First-principles data

With PBEsol, we obtain for tetragonal TiBe12 a formation energy of -0.14 eV per atom. With r2SCAN+rVV10, we obtain for Pb7O4(BO3)Br3 [C2/c] a formation energy of -1.48 eV per atom. With revPBE+D3, we obtain for Cr2N [P-31m] a formation energy of -0.40 eV per atom. Measurements on Cr2N (P-31m) find a formation enthalpy of -30.5 kcal/mol (298 K). Calculations on L21 Ru2VGe with AM05 yield a formation energy of -0.37 eV per atom. Calculations on rock-salt TiC [Fm-3m] with vdW-DF2 yield a formation energy of -0.77 eV per atom. Experiment gives TiC (Fm-3m) a formation enthalpy of -185 kJ/mol (NaCl type, 298 K). Calculations on L21 Ni2ZrAl with BEEF-vdW, with its ensemble's spread yield a formation energy of -0.62 eV per atom. Calculations on rock-salt CaO with revTPSS yield a formation energy of -3.01 eV per atom. When it is measured, the formation enthalpy is -634.92 kJ/mol (lime, 298.15 K). Calculations on rock-salt MnO with BEEF-vdW, with its ensemble's spread yield a formation energy of -1.48 eV per atom. As measured, MnO (Fm-3m) has a formation enthalpy of -1.9969 eV/atom (298 K).